A Zn atom (bonded to 4 O; 2.36 Å from the defect) at interstitial H (charge +1; as a hydroxyl; nearest metals Ga at 2.4 Å, Zn at 2.4 Å, In at 3.1 Å, Ga at 3.3 Å and Ga at 3.3 Å) in low-density amorphous structure of InGaZnO$_{4}$ at 5.24 grams per cubic centimetre was studied in r2SCAN (remark: not checked against measurements; a learned potential made the glass; without the cell's charged background, about 0.2 eV higher per unit of positive charge; with the core hole its sign may differ), where its initial-state ΔBE(Zn 1s) vs. the Zn mean in the defect-free film equals 0.32 eV and its Zn 1s BE shift (initial state only, same atom, defective minus pristine) equals 0.29 eV.

A Zn atom (bonded to 4 O; to 5 O without the defect; 2.11 Å from the defect) at an O vacancy holding two H (charge +2; as one H on metal and a hydroxyl; the missing O was bonded to 1 Ga and 3 Zn; nearest metals Ga at 1.8 Å, Zn at 2.1 Å, Zn at 2.3 Å, Zn at 2.8 Å and Zn at 3.3 Å) in a-InGaZnO (In:Ga:Zn = 1:3:6) was studied in r2SCAN (remark: not checked against measurements; a learned potential made the glass; the structure isn't a minimum in HSE06; without the cell's charged background, about 0.2 eV higher per unit of positive charge; with the core hole its sign may differ), where its initial-state ΔBE(Zn 1s) vs. the Zn mean in the defect-free film equals 0.79 eV and its Zn 1s BE shift (initial state only, same atom, defective minus pristine) equals 0.40 eV.

Within r2SCAN, a Zn atom (bonded to 5 O; to 4 O without the defect; 3.66 Å from the defect) at an O vacancy (charge 0; the missing O was bonded to 2 In and 2 Zn; nearest metals Zn at 1.5 Å, In at 1.9 Å, In at 2.4 Å, Zn at 2.6 Å and Zn at 3.0 Å) in non-crystalline In-Zn oxide of metal composition In:Zn = 1:3 (remark: not checked against measurements; a learned potential made the glass; it may ionize in a larger cell; includes a lasting rearrangement of the glass; with the core hole its sign may differ) is found to have an initial-state ΔBE(Zn 1s) vs. the Zn mean in the defect-free film of -0.12 eV and a Zn 1s BE shift (initial state only, same atom, defective minus pristine) of -0.14 eV.

A Zn atom (bonded to 4 O; 3.86 Å from the defect) at an O vacancy holding one H (charge +1; as H on metal; the missing O was bonded to 1 In and 2 Ga; nearest metals Ga at 1.8 Å, In at 1.9 Å, Ga at 2.2 Å, Ga at 3.6 Å and Ga at 3.7 Å) in a-InGaZnO (In:Ga:Zn = 1:2:1) was studied in r2SCAN (remark: not checked against measurements; a learned potential made the glass; includes a lasting rearrangement of the glass; without the cell's charged background, about 0.2 eV higher per unit of positive charge; with the core hole its sign may differ), where its initial-state ΔBE(Zn 1s) vs. the Zn mean in the defect-free film equals -0.19 eV and its Zn 1s BE shift (initial state only, same atom, defective minus pristine) equals 0.07 eV.

A Zn atom (bonded to 4 O; 2.45 Å from the defect) at interstitial H (charge +1; as a hydroxyl; nearest metals Zn at 2.5 Å, Zn at 2.5 Å, In at 2.6 Å, Zn at 2.7 Å and In at 2.7 Å) in a-InGaZnO (In:Ga:Zn = 1:1:4) was studied in r2SCAN (remark: not checked against measurements; a learned potential made the glass; includes a lasting rearrangement of the glass; without the cell's charged background, about 0.2 eV higher per unit of positive charge; with the core hole its sign may differ), where its initial-state ΔBE(Zn 1s) vs. the Zn mean in the defect-free film equals 0.04 eV and its Zn 1s BE shift (initial state only, same atom, defective minus pristine) equals -0.01 eV.

A Zn atom (bonded to 3 O; to 4 O without the defect; 3.90 Å from the defect) at an O vacancy holding one H (charge -1; as H on metal; the missing O was bonded to 4 Zn; nearest metals Zn at 1.8 Å, Zn at 1.8 Å, Zn at 2.2 Å, Zn at 2.7 Å and Zn at 3.3 Å) in non-crystalline Ga-Zn oxide of metal composition Ga:Zn = 1:5 was studied in r2SCAN (remark: not checked against measurements; a learned potential made the glass; metals trap two of the electrons, and in HSE06 such forms are almost never as stable as charge +1; without the cell's charged background, about 0.2 eV higher per unit of positive charge; with the core hole its sign may differ), where its initial-state ΔBE(Zn 1s) vs. the Zn mean in the defect-free film equals -0.01 eV and its Zn 1s BE shift (initial state only, same atom, defective minus pristine) equals 0.58 eV.

A Zn atom (neighbours O at 1.90, 2.04, 2.08, 2.12 and 2.19 Å; nearest metal Ga at 2.73 Å) in amorphous In-Ga-Zn oxide (In:Ga:Zn = 1:1:2) (defect-free, quenched sample 4) was studied in r2SCAN (remark: not checked against measurements; a learned potential made the glass), where its initial-state ΔBE(Zn 1s) vs. the Zn mean in the defect-free film equals -0.18 eV.

A Zn atom (neighbours O at 1.88, 1.93 and 2.00 Å; nearest metal In at 3.00 Å; 2.36 Å from the defect) at an O vacancy (charge +2; the missing O was bonded to 2 In and 2 Zn; nearest metals In at 2.2 Å, In at 2.3 Å, Zn at 2.4 Å, Zn at 2.8 Å and Zn at 3.0 Å) in amorphous In-Ga-Zn oxide (In:Ga:Zn = 3:1:1) was studied in r2SCAN (remark: not checked against measurements; a learned potential made the glass; without the cell's charged background, about 0.2 eV higher per unit of positive charge; with the core hole its sign may differ), where its initial-state ΔBE(Zn 1s) vs. the Zn mean in the defect-free film equals 0.74 eV and its Zn 1s BE shift (initial state only, same atom, defective minus pristine) equals 0.89 eV.

Within r2SCAN, a Zn atom (neighbours O at 1.92, 2.00 and 2.06 Å; H at 1.63 Å; nearest metal Zn at 2.58 Å; 1.63 Å from the defect) at an O vacancy holding one H (charge +1; as H on metal; the missing O was bonded to 4 Zn; nearest metals Zn at 1.9 Å, Zn at 2.0 Å, Zn at 2.0 Å, Zn at 2.8 Å and Zn at 3.1 Å) in non-crystalline In-Zn oxide of metal composition In:Zn = 1:5 (remark: not checked against measurements; a learned potential made the glass; without the cell's charged background, about 0.2 eV higher per unit of positive charge; with the core hole its sign may differ) is found to have an initial-state ΔBE(Zn 1s) vs. the Zn mean in the defect-free film of 0.86 eV and a Zn 1s BE shift (initial state only, same atom, defective minus pristine) of 0.74 eV.

A Zn atom (neighbours O at 1.93, 2.02 and 2.06 Å; H at 1.64 Å; nearest metal Zn at 2.74 Å; 1.64 Å from the defect) at an O vacancy holding one H (charge +1; as H on metal; the missing O was bonded to 2 In and 2 Zn; nearest metals Zn at 1.7 Å, In at 2.5 Å, In at 2.7 Å, Zn at 2.8 Å and Ga at 3.1 Å) in a-InGaZnO (In:Ga:Zn = 5:1:3) was studied in r2SCAN (remark: not checked against measurements; a learned potential made the glass; includes a lasting rearrangement of the glass; without the cell's charged background, about 0.2 eV higher per unit of positive charge; with the core hole its sign may differ), where its initial-state ΔBE(Zn 1s) vs. the Zn mean in the defect-free film equals 0.76 eV and its Zn 1s BE shift (initial state only, same atom, defective minus pristine) equals 0.54 eV.

Within r2SCAN, a Zn atom (bonded to 4 O; 2.44 Å from the defect) at interstitial H (charge +1; as a hydroxyl; nearest metals Zn at 2.4 Å, Zn at 2.6 Å, Zn at 2.6 Å, Zn at 2.6 Å and Zn at 2.7 Å) in non-crystalline In-Zn oxide of metal composition In:Zn = 1:2 (remark: not checked against measurements; a learned potential made the glass; the structure isn't a minimum in HSE06; without the cell's charged background, about 0.2 eV higher per unit of positive charge; with the core hole its sign may differ) is found to have an initial-state ΔBE(Zn 1s) vs. the Zn mean in the defect-free film of 0.53 eV and a Zn 1s BE shift (initial state only, same atom, defective minus pristine) of -0.02 eV.

A Zn atom (bonded to 5 O; 3.52 Å from the defect) at interstitial H (charge +1; as a hydroxyl; nearest metals Zn at 2.4 Å, In at 2.5 Å, Ga at 2.5 Å, Ga at 2.5 Å and Zn at 2.6 Å) in a-InGaZnO (In:Ga:Zn = 2:1:2) was studied in r2SCAN (remark: not checked against measurements; a learned potential made the glass; without the cell's charged background, about 0.2 eV higher per unit of positive charge; with the core hole its sign may differ), where its initial-state ΔBE(Zn 1s) vs. the Zn mean in the defect-free film equals 0.30 eV and its Zn 1s BE shift (initial state only, same atom, defective minus pristine) equals -0.01 eV.